Calculations on ZrRuFeSn (space group F4̄3m) (+0.8% [110] uniaxial strain) with DFT-r2SCAN yield a volume of 15.9 Å³ per atom.

With rMS-RPBEl, we obtain for PtCu (space group Pmmn) a density of states within about 0.2 eV of the Fermi level of 0.870 states/eV per atom and a mean Fermi velocity of 3.541 10⁵ m/s.

Calculations on ordered AlP₀.₆Sb₀.₄ (space group R3m) with DFT-PBEsol (remark: doubtful) yield a mean electronic relative permittivity of 9.920 and a long-wavelength refractive index (mean over directions) of 3.150.

Calculations on ZrTaAg (space group P4/nmm) with DFT-HSE06 yield a volume of 19.3 Å³ per atom.

Calculations on BaSrMgAs2 (space group Cmc21) (at 0.5 GPa) with DFT-r2SCAN yield a volume of 30.2 Å³ per atom.

With DFT-HSE06, we obtain for YNiZn₄ (space group R3m) (using the YPdZn₄ cell parameters) (remark: without LO-TO splitting) a highest zone-center phonon of 239 cm⁻¹.

Calculations on Rb2AgBi (space group Cmcm) with PET-OMat-S (machine-learned potential) yield a volume of 41.7 Å³ per atom.

With WC, we obtain for LaInF₆ (space group Fm3̄m) ((001) plane strained biaxially by -1%) a volume of 20.8 Å³ per atom.

Calculations on MgHg2Zn2Se5 (space group Imm2) with DFT-PBEsol yield a lowest optical phonon at the zone centre (negative if imaginary) of 15.66 cm⁻¹.

Calculations on Cr₆AlGe (space group Pm3̄) with r2SCAN+rVV10 yield a volume of 11.7 Å³ per atom.

With DFT-PBEsol, we obtain for YRu₂Ga₂C (space group P4/mmm) a volume of 15.0 Å³ per atom.

With PET-MAD-S 1.6+D3(BJ) (machine-learned potential), we obtain for ordered BeHg₀.₅Zn₀.₅S₂ (space group R3m) a volume of 18.0 Å³ per atom.

Calculations on Ag₅Zn (space group P6̄m2) with DFT (LDA) yield a volume of 15.7 Å³ per atom.

Calculations on B4P2AsSb (space group Pmm2) with DFT-HSE06 yield a theoretical smallest direct gap of 1.456 eV.

With HSEsol, we obtain for Hf₃Pt₂ (space group C2/m) a theoretical band gap of 0.00 eV.

Calculations on Ni₃Se₅O (space group R3) with rVV10 (remark: doubtful: the cell and its end members may not have kept one structure) yield an energy of mixing from NiO2 and NiSe2 in the P-3m1 structure of 69.11 meV/atom.